| compound | space group | system | theory | remark | effective mass of electrons [m_0] |
|---|---|---|---|---|---|
| cubic Sr₂ScPO₆ | Fm-3m, no. 225 | - | r²SCAN | - | 1.09 |
| AlInNb2O8 | Cm | - | LDA | doubtful | 2.12 |
| ScAlTa2O8 | Imm2 | - | PBEsol | - | 0.87 |
| tetragonal Ba₄H₄ICl₃ | I4mm, no. 107 | - | SCAN+rVV10 | - | 0.53 |
| AuGaSe2O8 | C2/m | - | PBEsol | doubtful: two programs disagree under PBEsol | 0.73 |
| tetragonal MgSnN₂ | I-42d, no. 122 | - | PBEsol | - | 0.13 |
| tetragonal Na₂Mg₂AsSb | P4mm, no. 99 | - | r²SCAN | - | 0.22 |
| monoclinic Cu₄Zn₂Si₂Se₇S | Pm, no. 6 | - | r2SCAN+rVV10+SOC | - | 0.15 |
| triclinic InGa₃S₄Te₂ | P1, no. 1 | - | SCAN+rVV10 | - | 0.23 |
| orthorhombic Be₂Cd₃SSe₄ | Imm2, no. 44 | - | r²SCAN | - | 0.18 |
| K2TeI6 | Fm-3m | - | EV93 | - | 0.31 |
| orthorhombic Y₄SeS₃Cl₄ | Fmm2, no. 42 | - | LDA | - | 0.72 |
| trigonal MgP₂O₆ | P-31m, no. 162 | - | EV93 | - | 0.49 |
| tetragonal NbVO₅ | P4/nmm, no. 129 | - | LDA+U | doubtful | 0.96 |
| Al4BP5 | I-4m2 | - | PBEsol | - | 0.37 |
| rhombohedral CaZnC₂N₄ | R-3m, no. 166 | 1/1 superlattice | LDA | - | 0.67 |
| monoclinic CuGaSeS | Cc, no. 9 | - | r²SCAN | - | 0.13 |
| orthorhombic Sr₂CdSe₃ | Immm, no. 71 | - | r²SCAN | - | 0.21 |
| monoclinic YSAt | P2₁/m, no. 11 | - | r2SCAN+D3(BJ)+SOC | - | 1.14 |
| trigonal Cd₃HgZn₂S₆ | P3m1, no. 156 | - | optB88-vdW | - | 0.09 |
| rhombohedral Li₂HfCl₆ | R-3, no. 148 | - | LDA | doubtful | 2.47 |
| triclinic LaSeO₃F | P-1, no. 2 | - | r²SCAN | - | 2.65 |
| orthorhombic Sc₂InYN₄ | Cmmm, no. 65 | - | PBEsol | - | 0.28 |
| rhombohedral ordered AlAs₀.₅Sb₀.₅ | R3m, no. 160 | - | TASK | - | 0.33 |
| Cu2CaGeSe4 | I-42m | - | OFR2 | - | 0.15 |
| tetragonal ordered In₀.₂Ga₀.₈P | I-4m2, no. 119 | - | HSE06 | - | 0.24 |
| In4GaP5 | Imm2 | - | r²SCAN | - | 0.09 |
| MgCd2ZnO4 | Imma | - | LDA | doubtful: the gap is so narrow that the bands may be inverted | 0.16 |
| monoclinic Ni₂Ge₃O₈ | C2/m, no. 12 | - | r2SCAN+rVV10 | - | 1.06 |
| orthorhombic K₂AgLiTeSe | I2₁2₁2₁, no. 24 | - | r2SCAN+D4 | - | 0.21 |
| orthorhombic ordered Cs₀.₇₅Rb₀.₂₅Cl | Cmmm, no. 65 | - | LDA | - | 0.56 |
| tetragonal SrLi₂O₂ | I4₁/amd, no. 141 | - | r²SCAN | - | 0.46 |